crystal & symmetry & method & remark & result \\
\hline
La(SeO4)Br & Pc, #7 & HSE06 & - & computed minimum direct band gap 4.15 eV \\
MnTeO3 (manganese(II) tellurite) & Pnma, #62 & a study of an altermagnet's splitting in HSE06 (with PBEsol's k-mesh correction) & from a coarse k-mesh & HSE06-calculated average altermagnetic (AM) splitting of opposite-spin bands 0.025 eV \\